| crystal | space group | theory | result |
|---|---|---|---|
| tetragonal Pb2SSe | P4/mmm | PBEsol | theoretical density 8.073 g cm⁻³; average distance from each atom to its closest neighbor 2.999 Å; cell parameter a 4.245 Å; c-axis lattice parameter 5.998 Å; shortest interatomic distance involving Pb 2.999 Å |
| Al2AsP | P3m1 | PBE | theoretical density 2.988 g cm⁻³; average distance from each atom to its closest neighbor 2.415 Å; cell parameter a 3.967 Å; c-axis lattice parameter 6.518 Å; mean distance between the phosphorus site and the 4 closest atoms 2.409 Å |